The (010) surface of TiW [Cmmm] (13.7 Å film) was studied in GGA-PBEsol (remark: doubtful: it includes the strain energy of another functional's geometry), where its surface energy equals 2.66 J/m2.
Within GGA-PBE, O1 Rb1(1 0 0) surface [Immm] (10.4 Å thick film) is found to have a surface energy of 0.41 J/m2.
Within WC, Al1 C2 Zr1(1 1 0) surface [P4/mmm] (11.4 Å thick film) (remark: doubtful: it includes the strain energy of another functional's geometry) is found to have a surface energy of 1.25 J/m2.
dhcp aluminum(0001) surface (16.4 Å thick film) was studied in SCAN (remark: doubtful: it includes the strain energy of another functional's geometry), where its surface energy equals 0.98 J/m2. In experiments on Al (Fm-3m), the mean surface energy is 0.98 J/m².
Within SevenNet-0 (machine-learned potential), O4 Sn1 Ti1(1 0 0) surface [I-4m2] (3.8 Å thick film) is found to have a surface energy of 0.54 J/m2.
Within LDA, Cr3S4-type tricobalt tetraselenide(0 0 1) surface (15.8 Å thick film) (remark: doubtful) is found to have a surface energy of 1.45 J/m2.
Co1 Fe2 Pd1(0 0 1) surface [Cmcm] (6.1 Å thick film) was studied in GGA-PBEsol, where its surface energy equals 2.17 J/m2.
Within GGA-PBE, Pd1 Si2 Ti1(1 0 0) surface [Pmn2_1] (7.8 Å thick film) is found to have a surface energy of 1.12 J/m2.
Within GGA-PBE, Hf2 N3 Ti1(10-10) surface [P-3m1] (5.5 Å thick film) is found to have a surface energy of 2.54 J/m2.
Within r²SCAN, C1 Mo2 N2 Nb1(11-20) surface [P3m1] (7.3 Å thick film) (remark: doubtful: it includes the strain energy of another functional's geometry) is found to have a surface energy of 2.80 J/m2.
Within GGA-PBEsol, ordered Hf0.5Ti0.5O2(0 0 1) surface [P2_1] (10.1 Å thick film) is found to have a surface energy of 2.58 J/m2.
Within GGA-PBEsol, B2 Ba2 Ca1 O6(1 0 0) surface [C2/m] (4.2 Å thick film) is found to have a surface energy of 0.93 J/m2.
Within rSCAN, Ca1 Cl1 P1 Sr1(1 1 0) surface [P4/mmm] (9.1 Å thick film) (remark: doubtful: it includes the strain energy of another functional's geometry) is found to have a surface energy of 0.33 J/m2.
ordered AlAs0.5P0.5(11-20) surface [P3m1] (11.9 Å thick film) was studied in MACE-MPA-0 (machine-learned potential), where its surface energy equals 0.64 J/m2.
cubic sodium bismuthide(1 1 0) surface (10.7 Å thick film) was studied in r²SCAN (remark: doubtful: it includes the strain energy of another functional's geometry), where its surface energy equals 0.38 J/m2.
C2 Cr1 Mo3 N2(11-20) surface [P-6m2] (7.1 Å thick film) was studied in GGA-PBEsol (remark: doubtful), where its surface energy equals 3.10 J/m2.
C1 P4 Zr4(1 0 0) surface [I4/mmm] (4.6 Å thick film) was studied in r²SCAN (remark: doubtful: it includes the strain energy of another functional's geometry), where its surface energy equals 0.76 J/m2.
Ge3 La1 Rh1(1 0 0) surface [I4mm] (6.7 Å thick film) was studied in GGA-PBE, where its surface energy equals 0.93 J/m2.
thortveitite-type manganese pyrovanadate(1 1 0) surface (15.3 Å thick film) was studied in GGA-PBE, where its surface energy equals 0.42 J/m2.
epsilon-dititanium nitride(1 0 0) surface (7.4 Å thick film) was studied in PET-OMAD-S (machine-learned potential), where its surface energy equals 2.50 J/m2.
Al2 Ba3 Si2(0 1 0) surface [Immm] (10.2 Å thick film) was studied in GGA-PBE, where its surface energy equals 0.68 J/m2.
Within EAM (force field), Mo1 Ti1(1 0 0) surface [Cmmm] (6.3 Å thick film) is found to have a surface energy of 2.02 J/m2.
Within revPBE+D3(BJ), ordered CdS0.25Se0.75(0 1 0) surface [Cm] (8.5 Å thick film) (remark: doubtful: it includes the strain energy of another functional's geometry) is found to have a surface energy of 0.57 J/m2.
Mn1 Te2 Zn1(10-10) surface [P-3m1] (10.7 Å thick film) was studied in GGA-PBE, where its surface energy equals 0.27 J/m2.
The (110) surface of YNbPd [I4mm] (4.6 Å film) was studied in PET-OMat-S (machine-learned potential), where its surface energy equals 1.07 J/m2.
Within SevenNet-l3i5 (machine-learned potential), the (1 0 0) face of YNbO4 (yttrium niobate) [P2_1] (15.3 Å thick film) is found to have a surface energy of 0.86 J/m2.
alpha-TiPt(0 0 1) surface (19.3 Å thick film) was studied in r²SCAN (remark: doubtful: it includes the strain energy of another functional's geometry), where its surface energy equals 1.89 J/m2.
Within GGA-PBE, the (101) surface of BaMn2Sb2 [I4/mmm] (4.2 Å film) (remark: not the ground state; doubtful: it includes the strain energy of another functional's geometry) is found to have a surface energy of 0.59 J/m2.
ordered Cd0.5Hg0.5Te(11-20) surface [R3m] (6.9 Å thick film) was studied in GGA-PBEsol, where its surface energy equals 0.24 J/m2.
Cu4 Zn1(1 1 0) surface [I4/m] (8.2 Å thick film) was studied in GGA-PBEsol (remark: doubtful: it includes the strain energy of another functional's geometry), where its surface energy equals 1.91 J/m2.
Within GGA-PBEsol, Bi1 Na1(1 1 0) surface [P4/mmm] (9.7 Å thick film) (remark: doubtful: it includes the strain energy of another functional's geometry) is found to have a surface energy of 0.34 J/m2.
Within LDA, AuCu3-type YIn3(1 1 1) surface [Pm-3m] (10.7 Å thick film) (remark: doubtful: it includes the strain energy of another functional's geometry) is found to have a surface energy of 0.99 J/m2.